Computed values

Within r2SCAN with HSE06 band edges, a vacancy on the O sublattice in columbite-type MgV2O6 [Pbcn] (defect on 8d at 0.08, 0.12, 0.6, under the growth conditions where it forms most easily) (remark: further charges may be stable) is found to have a formation energy (E_F = E_g/2) of 0.51 eV.